Simulation summary

HSE06 on r2SCAN geometries run on a-InGaZnO4, O atom (bonded to 2 Ga and 1 Zn; 2.81 Å from the defect) at interstitial H (charge -1; as H on metal; nearest metals Zn at 1.6 Å, Ga at 1.7 Å, Zn at 3.0 Å, Zn at 3.2 Å and Ga at 3.3 Å) (remark: such values missed their lab check; a learned potential made the glass; usually not the lowest form at this charge) finished: nuclear quadrupole coupling constant C_Q of ¹⁷O = 5.41 MHz